Formula & Case & Functional & Remark & Energy with respect to bulk rutile (P42/mnm) and gas-phase H$_2$O at 0 K [meV per cation] & Bulk energy difference ΔE (parent crystal minus P42/mnm rutile) [meV per cation] \\
\hline
freestanding anatase (I41/amd) TiO$_2$ (001) slab with 6 cation layers & 2×2 supercell, 1 H$_2$O adsorbed on each surface per 57 Å² cell & one-shot HSE06 on r²SCAN+rVV10 orbitals and geometries & not checked against measurements; these methods wrongly put other TiO2 phases below rutile & 117.9 & -90.5 \\